Computed values

hexagonal gallium monotelluride, Nb substituting for Ga (NbGa), 1/16 substitution / optB88-vdW (remark: doubtful: it includes the strain energy of another functional's geometry) / substitution energy E_sub 2.30 eV
CdSn7O8 [P4mm], Au substituting for Sn (site 1 of 7), 1 in 14 / PET-OMat-S (machine-learned potential) (remark: doubtful: it includes the strain energy of another functional's geometry) / substitution energy E_sub 1.80 eV
CaNb3O6 [Immm, No. 71], Se substituting for O (SeO) (site 3 of 3), 1/24 substitution / GGA-PBEsol / substitution energy E_sub 4.93 eV
ordered Zr0.25Ti0.75N [I4/mmm, No. 139], B substituting for N (BN) (next to 4 Ti and 2 Zr), 1/16 substitution / HSE06 / substitution energy E_sub 2.23 eV
thortveitite-type indium digermanate [C2/m, No. 12], Ca substituting for In (CaIn), 1/6 substitution / HSE06 (remark: doubtful: it includes the strain energy of another functional's geometry) / substitution energy E_sub -0.96 eV
PdSe2 [Pa-3], Ni substituting for Pd, 1 in 8 / r²SCAN / substitution energy E_sub 0.18 eV
full-Heusler AlCo2Mn, Ru substituting for Co (RuCo), 1/16 substitution / N12 (remark: doubtful: it includes the strain energy of another functional's geometry) / substitution energy E_sub 0.39 eV
wurtz-stannite Ag2CdGeS4, As substituting for S (AsS) (site 2 of 3), 1/16 substitution / SevenNet-0 (machine-learned potential) / substitution energy E_sub 1.09 eV
C4Hf5N [C2/m, No. 12], Ti substituting for Hf (TiHf) (site 1 of 3), 1/15 substitution / optB88-vdW (remark: doubtful: it includes the strain energy of another functional's geometry) / substitution energy E_sub 0.51 eV
Ag2SiS3 [P21/c], Sb substituting for S (site 3 of 3), 1 in 12 / r²SCAN+D3(BJ) (remark: doubtful: it includes the strain energy of another functional's geometry) / substitution energy E_sub 2.21 eV
Ba5F2N4Ta [Cm, No. 8], S substituting for N (SN) (4-fold site), 1/12 substitution / BEEF-vdW (remark: doubtful: it includes the strain energy of another functional's geometry) / substitution energy E_sub -0.64 eV
Ge7Sn5 [P3, No. 143], P substituting for Ge (PGe) (next to 1 Ge and 3 Sn), 1/21 substitution / SCAN (remark: doubtful: it includes the strain energy of another functional's geometry) / substitution energy E_sub 0.14 eV
FeIr3 [Pm-3m, No. 221], Au substituting for Fe (AuFe), 1/8 substitution / SevenNet-0 (machine-learned potential) / substitution energy E_sub 1.68 eV
Cs2PbPdCl6 [Fm-3m], Cu substituting for Pd, 1 in 4 / GGA-PBEsol (remark: doubtful) / substitution energy E_sub -0.48 eV
brownmillerite-type C2A, Be substituting for Al (BeAl) (4-fold site), 1/8 substitution / GGA-PBEsol / substitution energy E_sub 3.22 eV
Al4CoCu [P3m1, No. 156], Ga substituting for Al (GaAl) (next to 9 Al and 3 Cu), 1/16 substitution / r²SCAN+rVV10 (remark: doubtful: it includes the strain energy of another functional's geometry) / substitution energy E_sub 0.18 eV
AgCa2Ga6Sn [C222, No. 21], Ti substituting for Ca (TiCa), 1/6 substitution / SOGGA11 (remark: doubtful: it includes the strain energy of another functional's geometry) / substitution energy E_sub 2.63 eV
CoNbO6Sr2 [Fm-3m, No. 225], As substituting for O (AsO), 1/24 substitution / HSE06 (remark: doubtful: it includes the strain energy of another functional's geometry) / substitution energy E_sub 6.00 eV
tetragonal BaTiO3 [P4mm], Sc substituting for Ti, 1 in 8 / HSE06 (remark: doubtful: it includes the strain energy of another functional's geometry) / substitution energy E_sub 2.05 eV
Heusler AlPd2Sc, Ga substituting for Al (GaAl), 1/8 substitution / r²SCAN / substitution energy E_sub 0.31 eV
AsSc3Te3 [P21/m, No. 11], Se substituting for As (SeAs), 1/4 substitution / MACE-MPA-0 (machine-learned potential) / substitution energy E_sub -0.79 eV
Y8CGe3Te4 [R-3m], As substituting for Ge, 1 in 6 / LDA (remark: doubtful: it includes the strain energy of another functional's geometry) / substitution energy E_sub -1.74 eV
wurtz-stannite CZSiS, Ga substituting for Si (GaSi), 1/4 substitution / HSE06 / substitution energy E_sub 0.82 eV
C2Hf3N2Zr [R3m, No. 160], B substituting for C (BC) (next to 3 Hf and 3 Zr), 1/8 substitution / SevenNet-l3i5 (machine-learned potential) / substitution energy E_sub 0.84 eV